Calculations on CsKNa₂SeTe [P4mm, tetragonal] with r²SCAN yield a single-crystal elastic constant C44 of 7.06 GPa, an isotropic Poisson ratio (VRH) of 0.286, a longitudinal wave velocity of the polycrystalline aggregate of 2.991 km/s, an aggregate shear-wave velocity VS of 1.636 km/s and an elastic Debye temperature θD of 166.5 K.
With PET-OMAD-S (machine-learned potential), we obtain for ordered Mg₀.₅Hg₀.₅Te [I4̄2d, tetragonal] a single-crystal elastic constant C44 of 12.96 GPa, an isotropic Poisson ratio (VRH) of 0.397, a longitudinal wave velocity of the polycrystalline aggregate of 2.859 km/s, an aggregate shear-wave velocity VS of 1.182 km/s and an elastic Debye temperature θD of 123.0 K.
Calculations on Mg₃Ir₂CuIn₃ [P6̄2m, hexagonal] with PET-MAD-S 1.6 (machine-learned potential) yield a single-crystal elastic constant C44 of 45.07 GPa, an isotropic Poisson ratio (VRH) of 0.311, a longitudinal wave velocity of the polycrystalline aggregate of 4.100 km/s, an aggregate shear-wave velocity VS of 2.145 km/s and an elastic Debye temperature θD of 273.3 K.
With r²SCAN, we obtain for Cr₂Hf₂C₃ [R3m, rhombohedral] (remark: doubtful) a single-crystal elastic constant C44 of 105.8 GPa and an isotropic Poisson ratio (VRH) of 0.240.
Calculations on Co₃Cu [P6̄m2, hexagonal] with EAM (force field) yield a single-crystal elastic constant C44 of 56.77 GPa and an isotropic Poisson ratio (VRH) of 0.327.
With PET-OMAD-S (machine-learned potential), we obtain for Pt3SeTe5 [P31m] a single-crystal elastic constant C44 of 13.29 GPa, an isotropic Poisson ratio (VRH) of 0.357, a longitudinal wave velocity of the polycrystalline aggregate of 2.866 km/s, an aggregate shear-wave velocity VS of 1.351 km/s and an elastic Debye temperature θD of 157.4 K.
With PET-MAD-S 1.6 (machine-learned potential), we obtain for Nb3C2 [P4/mbm] a single-crystal elastic constant C44 of 80.82 GPa, an isotropic Poisson ratio (VRH) of 0.329, a longitudinal wave velocity of the polycrystalline aggregate of 6.478 km/s, an aggregate shear-wave velocity VS of 3.274 km/s and an elastic Debye temperature θD of 475.1 K.
With SevenNet-0 (machine-learned potential), we obtain for YSc₂S₃ [P3̄m1, trigonal] a single-crystal elastic constant C44 of 45.46 GPa, an isotropic Poisson ratio (VRH) of 0.357, a longitudinal wave velocity of the polycrystalline aggregate of 5.702 km/s, an aggregate shear-wave velocity VS of 2.691 km/s and an elastic Debye temperature θD of 337.5 K.